Formula; Space group; Method; Result
Nb4Si; R-3, #148; r²SCAN; magnetic moment 0.00 μ_B/atom
Mo2O5 (dimolybdenum pentoxide); P-1, #2; r2SCAN+U; "G-modulus 30 GPa; Young's modulus E 72 GPa"